Computed values

Crystal; Symmetry; Case; Method; Remark; Result
monoclinic RbO3; P21/c, no. 14; (001) slab, O-terminated, with O and Rb beneath, from the bulk band edges; DFT-HSE06; -; electron affinity 3.1 eV
monoclinic Ag2VO(P2O7); P21/c, no. 14; (100) slab, terminated by O (out of AgO), with Ag (out of AgO) and OP beneath; r²SCAN+U; -; surface energy 0.6 J/m2
hexagonal YAg2Zn3; P6/mmm, no. 191; (0001) slab, YAg2-terminated, with 3 Zn beneath; DFT-r2SCAN; -; work function 4.5 eV
Zr3Ga2; P4/mbm; (110) surface, ending in half a plane of Zr over Zr; DFT-r2SCAN; -; surface energy 2.1 J/m2
CdBeSe2; Pna21; Ni on Cd's site; r²SCAN with HSE06 band edges; further charges may be stable; "zero phonon line (hole capture at charge -1) 1.89 eV; relaxation energy (hole capture at charge -1) 0.20 eV; mean phonon energy (hole capture at charge -1) 45 meV; lower bound on the Huang Rhys factor (hole capture at charge -1) 4.4; classical barrier to nonradiative capture (hole capture at charge -1) 3.66 eV; emission peak if radiative (hole capture at charge -1) 1.70 eV"
triclinic CaSn2F6; P-1, no. 2; (001) slab, F-terminated, with Sn beneath; r²SCAN+rVV10; -; calculated gap at face 3.66 eV
orthorhombic HfSnO4; Cmmm, no. 65; vacant tin site; DFT-HSE06; -; "transition level above valence band (+4/+3) 0.38 eV; transition level below conduction band (+4/+3) 3.73 eV; transition level above valence band (+1/0) 1.34 eV; transition level below conduction band (+1/0) 2.78 eV; transition level above valence band (0/-4) 1.67 eV; transition level below conduction band (0/-4) 2.44 eV"
PdRhO2 delafossite; -; (01-12) slab, O-terminated, with PdRh beneath; DFT-r2SCAN; -; outer atoms move out from slab middle (O) -0.06 Å
Ba3(PO4)2; R-3m; S on O's site, site 6c at 0 0 0.33; DFT-HSE06; -; "transition level above valence band (+2/0) 1.49 eV; transition level below conduction band (+2/0) 5.51 eV; transition level above valence band (0/-2) 6.12 eV; transition level below conduction band (0/-2) 0.88 eV"
BaAgSeF; P4/nmm; F on Se's site; DFT-HSE06; further charges may be stable; "transition level above valence band (+1/-1) 1.32 eV; transition level below conduction band (+1/-1) 0.95 eV"
wurtzite GaN; -; diffusion of the O_N-Va_N complex, 2+ charge state; RPA+ on HSE06's orbitals; "The guest and the vacancy have formal charges of one sign, so they may repel, and be kept together only by the definition; this method missed its lab check"; migration barrier (within the (0 0 1) plane) 4.15 eV
rhombohedral SrZr4(AsO4)6; R-3, no. 148; oxygen-site nitrogen, on the 18f position with (x, y, z) = (0.01, 0.18, 0.09); r²SCAN with HSE06 band edges; -; emission width at 300 K (electron capture at charge 0) 0.78 eV
PdSe2O5; C2/c; interstitial Li; r²SCAN+rVV10 with HSE06 band edges; further charges may be stable; "zero phonon line (hole capture at charge 0) 1.94 eV; relaxation energy (hole capture at charge 0) 0.62 eV; mean phonon energy (hole capture at charge 0) 60 meV; lower bound on the Huang Rhys factor (hole capture at charge 0) 10.4; classical barrier to nonradiative capture (hole capture at charge 0) 0.69 eV; emission peak if radiative (hole capture at charge 0) 1.31 eV"
tetragonal spinel LiZnNbO4; P4322, no. 95; (001) slab, terminated by a half layer of Zn, with O beneath, from the bulk band edges; DFT-HSE06; -; electron affinity 3.4 eV
orthorhombic AgCuS; Pnma, no. 62; copper-site magnesium; DFT-HSE06; further charges may be stable; "transition level above valence band (+1/-1) 1.09 eV; transition level below conduction band (+1/-1) 0.13 eV"
monoclinic Co(BF4)F; C2/c, no. 15; (001) slab, terminated by a half layer of Co, with F beneath; r²SCAN+U; -; "empty surface states below conduction bottom 0.10 eV; tensile surface stress averaged over directions 0.3 N/m"